With DFT (r2SCAN), we obtain for the Ti4SiN3 (10-10) surface in P6_3/mmc (terminated by Si (out of Ti2SiN2), with 2 Ti (out of Ti4N2), 2 N (out of Ti2SiN2), Ti2Si (out of Ti2SiN2), Ti2N2 (out of Ti4N2), Ti2N2 (out of Ti2SiN2) and Ti2SiN2 beneath) an isotropic surface stress f (tensile positive) of 2.3 N/m.
With r2SCAN with HSE06 band edges, we obtain for a N monovacancy in BaSi6ON8 in Imm2 (4c position, (x, y, z) = (0.23, 0, 0.44), growth chemical potentials minimizing the defect's E_form) (remark: further charges may be stable) a defect formation energy E^f for a mid-gap Fermi level of 1.92 eV.
Calculations on the K2NdP2S7 (10-3) surface in P2_1/c (terminated by KS (out of K4S8), with half a layer of S, PS, Nd, P, half a layer of S, K3S7 (out of K4S8) and 2 S beneath) with r2SCAN+rVV10 yield a change in distance of the outermost S atoms from the slab midplane on relaxation of -0.13 angstrom and a change in distance of the outermost K atoms from the slab midplane on relaxation of -0.42 angstrom.
With hybrid DFT (HSE06), we obtain for a Mg substitutional on Sc in ScSb3Te6 in R-3m a trap level Et − Ev (−1/0) of 0.00 eV and a trap depth Ec − Et (−1/0) of 1.02 eV.
With hybrid DFT (HSE06), we obtain for a P-on-In antisite in InAl3P4 in P-43m a trap level Et − Ev (+1/+2) of 1.33 eV, a trap depth Ec − Et (+1/+2) of 1.08 eV, a trap level Et − Ev (0/+1) of 1.65 eV, a trap depth Ec − Et (0/+1) of 0.76 eV, a trap level Et − Ev (−1/0) of 2.13 eV and a trap depth Ec − Et (−1/0) of 0.28 eV.
With DFT (r2SCAN), we obtain for the (100) surface of MgAl2O4 spinel in Fd-3m (ending in half a plane of Mg over 2 O, from the bulk band edges) an electron affinity χ of 0.58 eV.
Calculations on a Ta-on-La antisite in LaTa3O9 in C2/m with r2SCAN with HSE06 band edges (remark: further charges may be stable) yield an unpaired electron number in the q = +2 state of 0.00 and an unpaired electron number in the q = +1 state of 1.
With r2SCAN+rVV10 with HSE06 band edges, we obtain for a Sb-on-In antisite in InSb (remark: further charges may be stable) a trap level Et − Ev (+1/+2) of 0.15 eV and a trap depth Ec − Et (+1/+2) of 0.21 eV.